compound & space group & case & theory & remark & result \\
\hline
amorphous In-Ga-Zn oxide (In:Ga:Zn = 1:1:2) & - & O atom (bonded to 2 In and 2 Zn at 1.92 to 2.18 Å), defect-free, quenched sample 5 & HSE06 on r2SCAN geometries & such values missed their lab check; a learned potential made the glass & oxygen-17 quadrupolar coupling C_Q -2.43 MHz \\
amorphous Ga2O3 & - & Ga atom (bonded to 4 O; 3.04 Å from the defect) at an O vacancy (charge +2; the missing O was bonded to 3 Ga; nearest metals Ga at 2.3 Å, Ga at 2.4 Å, Ga at 2.7 Å, Ga at 3.0 Å and Ga at 3.3 Å) & DFT (r2SCAN) & not checked against measurements; a learned potential made the glass; without the cell's charged background, about 0.2 eV higher per unit of positive charge; with the core hole its sign may differ & Ga 1s binding energy shift without final-state effects, relative to the Ga average in the defect-free film 0.77 eV; initial-state contribution to the Ga 1s binding energy shift, referenced to the same atom with no defect present 0.25 eV \\
Ag/o-HfO$_{2}$/Ag stack in short circuit ((001)-oriented Pca2_1 film, (111)-oriented metal) & - & 8 cation planes thick, fcc Ag strained to fit the film, abrupt single-domain model, polarization counted from cubic fluorite & TASK on r2SCAN+rVV10 geometries & the same calculation in r2SCAN+rVV10 missed its lab check; includes any change in the interface's bonding & switching-induced shift of the electron injection barrier (P away from minus toward the electrode) 0.37 eV \\
2H-AlN & - & chlorine-for-nitrogen substitution (ClN), charge +1, spin 1/2, about Cs symmetry, nucleus: Al with 4 N at 1.86 to 1.90 Å, 4.91 Å from the atom with the most spin, mean of 2 alike & hybrid DFT (HSE06) & - & ²⁷Al quadrupolar coupling constant 2.51 MHz; EFG asymmetry parameter η 0.82; N↑ − N↓ in the atom's Voronoi cell 0.010 electrons; spin-up minus spin-down s occupation in the atom's PAW sphere 0.004 electrons; net p-electron spin within the atom's projector augmented-wave sphere 0.003 electrons; N$_{d}$↑ − N$_{d}$↓ in the atom's PAW sphere 0.001 electrons \\
clean (0001) surface of ruthenium & - & reaction C6H17N2Si* + NH3 → SiMe2(NMe2)2 + NH2* at a full inhibitor layer of bis(dimethylamino)dimethylsilane (bound by SiMe2(NMe2)2 → SiC6H17N2* + ½ H2; 1.9 per nm²), 1.57 nm² cell, gas at 10 Pa & transition-state theory on r2SCAN+rVV10 & this method missed its lab check on layers' densities and losses; the loss may only thin the layer; the reference surface relaxed to a lower form & lg(r$_{net}$ / s⁻¹) per site, competing pathways excluded, T = 150 °C -4.9; lg(r$_{net}$ / s⁻¹) per site, competing pathways excluded, T = 250 °C -3.7; lg(r$_{net}$ / s⁻¹) per site, competing pathways excluded, T = 350 °C -2.9; lg(r$_{net}$ / s⁻¹) per site, competing pathways excluded, T = 450 °C -2.3 \\
Si(100)-(2×1), with one H on each dimer atom & - & etch step (*O)(*Si)(*SiH)SiH + F2(g) → (*O)(*SiH)SiHF + *SiF (F2 breaking the Si-Si back bond; O inserted in one of its back bonds), 1.18 nm² cell & HSE06-D3(BJ)//r2SCAN+rVV10 & not checked against measurements & relative energy of the product (separated reactants = 0) -7.42 eV \\
CTa$_{2}$ & No. 164 & interstitial hydrogen (H$_{\mathrm{i}}$), most stable site, H next to 4 Ta & DFT (r2SCAN) & - & q$_{Bader}$(H) -0.70 e; H Bader volume 4.6 Å³ \\
amorphous SiO$_{2}$ surface at a coverage of 4.1 OH per nm² & - & N atom (in H8NSi3; bonded to 3 Si) of the adsorbed product of the step O-H* + SiH3(NSi2H6) → O-SiH2(NSi2H6)* + H2, coverage 0.69 per nm² & r2SCAN+rVV10 & one small patch, and a learned potential made the glass; the surface is metastable, as it has a lower form; the product may have lower forms & smallest bond length d(N–Si) 1.72 angstrom; length of the longest nitrogen–silicon bond 1.75 angstrom; vertical distance above the highest heavy atom of the adsorbate-free surface -0.1 angstrom \\